Calculated properties

Task: estimate the r2SCAN meta-GGA result for He<sub>i</sub> in Na-Th-Pd compound NaThPd<sub>6</sub> (space group P4/mmm).
Answer: He–host binding energy for a single guest atom -2.09 eV, ΔV on adding one He atom 9.1 Å3 and net spin moment change of the simulation cell after inserting one helium atom 0.00 μ_B